{"formula": "magnesium cadmium telluride Mg2Cd5Te7", "sg": "#160", "xc": "MACE-MPA-0+D3(BJ) (machine-learned potential)", "lowest optical phonon at the zone centre (negative if imaginary) [cm⁻¹]": 14.62}